According to DD-r2SCAN, zinc-site lithium paired with gallium-site silicon in monoclinic IGZO [P2/m] (ordered cations, ground-state configuration in each charge state) (remark: not checked against measurements) has a lowest principal value of the force dipole tensor at defect charge q = 0 (positive when it dilates the crystal) of -9.7 eV, a middle principal value of the elastic dipole tensor Pij at q = 0 (positive = expands the crystal) of -5.9 eV and a maximum eigenvalue of the elastic dipole tensor Pij for q = 0 (positive = expansive) of -3.1 eV.